r2SCAN predicts that potassium incorporated on the yttrium sublattice (KY) in rhombohedral YOF (R-3m) (remark: the spin is unsure) has a local magnetic moment on the K atom in charge state -1, within its PAW sphere of 0.00 Bohr magnetons.